hybrid DFT (HSE06) gives orthorhombic AlCaPt (Pnma, orthorhombic) (DFT-r2SCAN optimised structure, b$_{0}$ < a$_{0}$ < c$_{0}$) a ballistic conductance per unit area across the (111) plane of 0.547 ×10¹⁵ S/m².
LAK predicts that orthorhombic Ge$_{3}$Ir$_{2}$Lu$_{3}$ (Cmcm, orthorhombic) (r2SCAN-optimized geometry with lattice parameters a < b < c) has a ballistic conductance per unit area across the (111) plane of 0.357 ×10¹⁵ S/m².
DFT (r2SCAN) gives cubic P$_{3}$Ti$_{4}$ (I-43d, cubic) (r2SCAN-relaxed structure) a ballistic conductance per unit area across the (001) plane of 0.461 ×10¹⁵ S/m², a ballistic conductance per unit area across the (110) plane of 0.450 ×10¹⁵ S/m² and a ballistic conductance per unit area across the (111) plane of 0.466 ×10¹⁵ S/m².
DFT (r2SCAN) predicts that orthorhombic Cu$_{4}$Si$_{4}$Zr$_{3}$ (Immm, orthorhombic) (r2SCAN-optimized geometry with lattice parameters a < b < c) has a ballistic conductance per unit area across the (001) plane of 0.394 ×10¹⁵ S/m², a ballistic conductance per unit area across the (100) plane of 0.361 ×10¹⁵ S/m², a ballistic conductance per unit area across the (010) plane of 0.487 ×10¹⁵ S/m², a ballistic conductance per unit area across the (110) plane of 0.398 ×10¹⁵ S/m², a ballistic conductance per unit area across the (101) plane of 0.359 ×10¹⁵ S/m² and a ballistic conductance per unit area across the (011) plane of 0.465 ×10¹⁵ S/m².